compound	symmetry	system	functional	remark	result
a-InGaZnO₄ obtained at a quenching rate of 270 K ps⁻¹	-	Ga atom (bonded to 4 O; 4.00 Å from the defect) at an O vacancy (charge 0; the missing O was bonded to 2 In and 2 Zn; nearest metals Zn at 1.5 Å, Zn at 1.9 Å, In at 1.9 Å, In at 2.4 Å and Ga at 3.5 Å)	DFT (r2SCAN)	not checked against measurements; a learned potential made the glass; with the core hole its sign may differ	Ga 1s BE shift (initial state only) vs. mean Ga BE of the defect-free film 0.03 eV; initial-state Ga 1s core-level binding energy shift relative to the same atom in the defect-free structure -0.24 eV
the reaction SiI(CH3)3* → Si(CH3)3* + I* on Mo(110)	-	-	r2SCAN+rVV10//rev-vdW-DF2	not checked against measurements	reaction energy for separately adsorbed reactants and products -2.03 eV
SiHMe3 adsorbed on bare monoclinic ZrO2(-111)	-	intact molecule, surface coverage 0.75 nm^-2	r2SCAN+rVV10	at best metastable, as a reacted form is lower in r2SCAN+rVV10	shortest H_ads–Zr_surf bond distance 2.21 Å; largest Si-H bond length change, adsorbed minus free molecule 0.021 Å; largest Si-C bond length change, adsorbed minus free molecule -0.012 Å
amorphous indium gallium zinc oxide with an atomic ratio of In:Ga:Zn = 1:1:4	-	Zn atom (bonded to 4 O; 2.47 Å from the defect) at interstitial H (charge +1; as a hydroxyl; nearest metals Ga at 2.5 Å, Zn at 2.5 Å, Zn at 2.5 Å, Zn at 2.6 Å and Zn at 2.9 Å)	LAK on r2SCAN geometries	such values missed their lab check; a learned potential made the glass	⁶⁷Zn C_Q -20.8 MHz
cleavage of the Si–O bond by HF in water for the Si(OSiH₃)₂(OH)-OSiH₃ cluster model of SiO₂	-	associative attack at 1 molar etchant, with 3 more water molecules included explicitly	PBE0-D3(BJ)/SMD//B3LYP-D4	this method missed its lab check; the change with temperature is unreliable	log₁₀(k_TST/s⁻¹) per bond (80 °C, [etchant] = 1 M) 1.8
second intermediate (IM2) in Si-N bond cleavage by H₂SO₄(aq) in silicon nitride modeled as the cluster Si(NH₂)₃-N(SiH₃)₂	-	3 further explicit waters, etchant at 1 mol/L, its parts already together, associative path; at this point: adduct	B3LYP-D4/C-PCM	-	internuclear distance of the scissile Si–N bond to the leaving group 1.754 Å; interatomic distance between Si and O in the new bond 1.666 Å; bond angle between the newly attached and departing groups 115 deg
amorphous Ga-Zn oxide (Ga:Zn = 2:1)	-	H atom (neighbours Ga at 1.54 Å (which has 4 O); nearest O at 2.58 and 2.59 Å) at an O vacancy holding one H (charge -1; as H on metal; the missing O was bonded to 3 Ga; nearest metals Ga at 1.4 Å, Ga at 1.6 Å, Ga at 2.2 Å, Ga at 3.4 Å and Zn at 3.4 Å)	LAK on r2SCAN geometries	such values missed their lab check, which had only other elements; a learned potential made the glass; metals trap two of the electrons, and in HSE06 such forms are almost never as stable as charge +1	quadrupolar coupling C_Q(²H) 0.081 MHz; quadrupole asymmetry parameter η 0.01
Al–Br pair (neutral atoms, isolated)	-	spin-polarized (unrestricted), lowest state found	scalar-relativistic r2SCAN	spin-contaminated, so the true ground state's may differ	net number of unpaired electrons at 0.45 Å 0.00; net number of unpaired electrons at 0.5 Å 0.00
the gas-phase silylation Pt(MeCp)(CH3)3 + Si2H6 → Pt(MeCp)(SiH3)(CH3)2 + SiH3CH3	-	-	r2SCAN-D4//ωB97X-D3(BJ)	not checked against measurements	molar reaction enthalpy ΔrH at T = 298 K -112.8 kJ/mol
substitutional Si on the Al site at the 180° domain wall lying in the (101̄0) plane of wurtzite AlN	-	zigzag IDB* under -2% biaxial strain normal to the polar axis, one defect in charge state +1 per 92 Å² of boundary	PBEsol on r2SCAN+rVV10 geometries	not checked against measurements; uncorrected for its images' field, which can attract the wall	binding energy between defect and domain wall, Eb > 0 for attraction 0.108 eV; defect energy offset between the two domains, magnitude 0.000 eV
amorphous Si₃N₄ surface with 4.3 NH₂ and 4.3 NH groups per nm², as against an amorphous SiO₂ surface with 4.1 OH groups per nm²	-	initial uptake of HfCl4 after the inhibitor acetylacetone (enol) (100 Pa; a full layer wherever it stays), at 10 Pa precursor	transition-state theory on r2SCAN+rVV10 (no better than guessing on published processes)	this method missed its lab check on sticking probabilities; first steps on ideal surfaces, not a film's selectivity; one patch of a glass that a learned potential made; the slab has a lower form; this approach missed its lab check on selectivity; uptake on Si3N4 may be too high	orders of magnitude by which the uptake rate on Si₃N₄ exceeds that on SiO₂ at 150 °C 0.0; orders of magnitude by which the uptake rate on Si₃N₄ exceeds that on SiO₂ at 250 °C 0.0; orders of magnitude by which the uptake rate on Si₃N₄ exceeds that on SiO₂ at 350 °C 0.0
amorphous In-Ga-Zn oxide (In:Ga:Zn = 4:2:3)	-	In atom (neighbours O at 2.08, 2.08, 2.10, 2.14 and 2.22 Å; nearest metal Zn at 2.97 Å; 3.18 Å from the defect) at interstitial H (charge 0; as H on metal; nearest metals Zn at 1.7 Å, In at 2.4 Å, Zn at 3.0 Å, In at 3.2 Å and Zn at 3.2 Å)	DFT (r2SCAN)	a learned potential made the glass; the structure isn't a minimum in HSE06; this method's Ga and In couplings were 30 to 70% too small in two measured radicals; the isotropic part lacks core polarization; this form is never the stable one in HSE06	isotropic part of the ¹¹⁵In hyperfine tensor -31.9 MHz; weakest principal hyperfine coupling to the indium-115 nucleus -31.4 MHz; principal hyperfine parameter Aii of ¹¹⁵In (second largest in magnitude) -31.8 MHz; ¹¹⁵In hyperfine coupling tensor principal component (largest in magnitude) -32.6 MHz
gas-phase reaction Ru(PhEt)(chd) → Ru(chd) + PhEt	-	PhEt: ethylbenzene, chd: 1,3-cyclohexadiene	CCSD(T)//PBE0-D3(BJ)	not checked against measurements	enthalpy change for the reaction at 298 K 339.4 kJ/mol
surface reaction Mo(NH₃)F₄(ads) → Mo(NH₃)F₃(ads) + F(ads) on the Mo/N-terminated (001) plane of β-Mo₂N	-	-	rev-vdW-DF2	this method puts whole depositions too far uphill	reaction energy for separately adsorbed reactants and products 0.30 eV
monoclinic As2Se3	P21/c	interstitial F	DD-RSH-CAM	-	dNN(F–As) at q = +1 1.68 Å; dNN(F–As) at q = -1 1.81 Å
TaCl₅* + Si* -> TaCl₄* + SiCl* step on the Si-terminated TaSi₂(101̄2) slab	-	-	harmonic transition-state theory on rev-vdW-DF2	this method missed its lab check on barriers; the barrier may be far too high, as the path may not begin at the reactant's lowest pose	log10 k_fwd (s⁻¹ per site, unit coverages) at 200 °C 3.2; log10 k_fwd (s⁻¹ per site, unit coverages) at 300 °C 5.0; log10 k_fwd (s⁻¹ per site, unit coverages) at 400 °C 6.3; 300 °C reverse rate constant per site at unit coverages, log10(k/s⁻¹) 1.1
β-Si3N4(0001) with 6.0 NH2 and 6.0 NH per nm²	-	band of the symmetric N-H stretch of weakly hydrogen-bonded NH2 bonded to Si (one mode per cell) at the reacting site before the step N-H* + SiH2I2 → N-SiH2I* + HI, 1.5 nm² cell	r2SCAN+rVV10	such values missed their lab check in r2SCAN+rVV10	harmonic vibrational frequency 3499 cm^-1; harmonic frequency of the deuterated isotopologue (D replacing H) 2529 cm^-1
gas-phase reaction CrO2(NMe2)2 → CrO2(NMe2) + NMe2	-	-	a collision-limit estimate on PBE0-D3(BJ)	not checked against measurements	upper limit of log10 k∞ (k∞ in s⁻¹) at 200 °C -3.7; upper limit of log10 k∞ (k∞ in s⁻¹) at 300 °C 0.5; upper limit of log10 k∞ (k∞ in s⁻¹) at 400 °C 3.4
amorphous SiO₂ surface at a coverage of 4.1 OH per nm²	-	O atom (in C4H10O2Si; bonded to C and Si; one of 2 alike) of the adsorbed product of the step O-H* + O-Si(OEt)3* → (O)2Si(OEt)2* + EtOH (earlier: Si(OEt)4 binds at O-H and loses OEt as EtOH), areal coverage of 0.69 per square nanometer	HSE06 ΔSCF on r2SCAN+rVV10 geometries	not checked against measurements; one small patch, and a learned potential made the glass; the surface is metastable, as it has a lower form; the product may have lower forms	O 1s core-level shift (CLS) referenced to O bonded to C and Si in gas-phase tetraethoxysilane 0.55 eV
gallium zinc oxide (amorphous, 1 Ga per 1 Zn)	-	O atom (bonded to 2 Ga and 1 Zn; 3.85 Å from the defect) at interstitial H (charge +1; as a hydroxyl; nearest metals Ga at 2.4 Å, Ga at 2.5 Å, Ga at 2.5 Å, Zn at 2.6 Å and Zn at 2.7 Å)	DFT (r2SCAN)	such values missed their lab check; a learned potential made the glass	¹⁷O quadrupolar coupling constant C_Q 5.91 MHz; quadrupole asymmetry parameter η 0.61
m-HfO₂	-	interstitial Ti, overall spin moment 1 μB when the defect charge is +1, 0 μB when it is 0	DFT (r2SCAN)	the spin is unsure; the host also self-traps holes; such values missed their lab check	luminescence band width at 0 K for capture of a hole by the defect with charge 0 0.45 eV
uncovered (111) face of rhodium	-	N atom (bonded to 2 H and N, and to Rh of the surface; one of 2 alike) of intact adsorbed N2H4, areal coverage of 1.01 per square nanometer	r2SCAN ΔSCF on r2SCAN+rVV10 geometries	not checked against measurements	N 1s CLS (reference: N bonded to 2 H and N in N₂H₄ gas, adsorbate-free surface WF added) 0.34 eV; initial-state component of the N 1s binding-energy shift with respect to N bonded to 2 H and another N in the free N₂H₄ molecule (vacuum-referenced by adding the adsorbate-free surface's work function) 4.11 eV; final-state effect on the nitrogen 1s core-level shift from nitrogen bonded to 2 H and another N in an isolated N₂H₄ molecule after vacuum-level alignment with the adsorbate-free surface's work function -3.77 eV
(120) twin in C54-type TiSi₂	-	with a the shortest axis and c the longest	RPBE	not checked against measurements; a lower structure may exist	W_sep (work of separation) 2.42 J/m^2
vapor-phase elimination of atomic Cl from NH₂Cl to give NH₂	-	-	ωB97M-V//ωB97X-D3(BJ)	not checked against measurements	bond dissociation energy at 0 K 2.61 eV